formula	experiment	functional	remark	result
InN(112̄0)/CsF(100) interface	-	r2SCAN+rVV10	-	work of separation 0.860 J/m²; shortest distance across 2.32 Å; interface dipole 3.18 eV
LiO(112̄0)/t-ZrO₂(100) interface, fit 2	-	r2SCAN+rVV10	-	work of separation 1.64 J/m²; shortest distance across 1.84 Å; interface dipole -1.01 eV
Fm-3m Cu(111) on P21 Te2O5(100)	-	r2SCAN+rVV10	this method failed a lab check: work of separation	work of separation 1.82 J/m²
2L-ZrTiS₄	-	r2SCAN+rVV10	this method failed a lab check: work of separation	work of separation 0.296 J/m²
Cu(111) on rutile-structured SiO₂(110)	Cu on SiO2: work of adhesion 0.474 J/m² (1423 K, liquid metal, in high vacuum, sessile drop)	r2SCAN+rVV10	this method failed a lab check: a work of adhesion's change between two substrates	work of separation 0.740 J/m²; work of adhesion (at most twice the metal's surface energy) 0.741 J/m²; contact angle 127 degrees
Ta₃Al₂C(100)/MgPd(100) interface	-	r2SCAN+rVV10	-	work of separation 4.45 J/m²; shortest distance across 2.09 Å; contact potential -0.263 eV
TiAl(101) on corundum-structured Al₂O₃(0001)	-	r2SCAN+rVV10	this method failed a lab check: a work of adhesion's change between two substrates	work of separation 1.52 J/m²; work of adhesion (at most twice the metal's surface energy) 1.52 J/m²; contact angle 105 degrees
Pnnm Pd2B(110) on Fd-3m ZnAl2S4(111)	-	r2SCAN+rVV10	this method failed a lab check: work of separation	work of separation 1.68 J/m²
P4bm Ba2TiSi2O8(100) on I41/amd TiO2(112)	-	r2SCAN+rVV10	-	work of separation 0.742 J/m²; shortest distance across 1.94 Å; interface dipole -2.45 eV
SnS₂(0001)/PtS(110) interface	-	r2SCAN+rVV10	-	work of separation 0.438 J/m²; shortest distance across 2.34 Å; interface dipole -0.802 eV
TlAlF₄(001)/NdN(100) interface	-	r2SCAN+rVV10	-	work of separation 0.437 J/m²; shortest distance across 2.64 Å; interface dipole 0.00764 eV
ZrAl₃(001)/InGaSb₂(001) [zincblende (100)] interface	-	r2SCAN+rVV10	this method failed a lab check: work of separation	work of separation 1.54 J/m²
Nb₅Se₄(100)/TaSe₃(001) interface	-	r2SCAN+rVV10	-	work of separation 0.664 J/m²; shortest distance across 2.63 Å; contact potential -1.51 eV
Fm-3m Au(110) on Fm-3m Rb2O(110), fit 3	-	r2SCAN+rVV10	this method failed a lab check: work of separation	work of separation 1.31 J/m²
TiN(100)/Cu(100) interface, fit 4	-	r2SCAN+rVV10	-	work of separation 1.74 J/m²; shortest distance across 2.11 Å; contact potential -1.73 eV
BaMg₂Sb₂(0001)/cubic GeTe(100) interface, fit 3	-	r2SCAN+rVV10	-	work of separation 0.722 J/m²; shortest distance across 2.86 Å; interface dipole -0.574 eV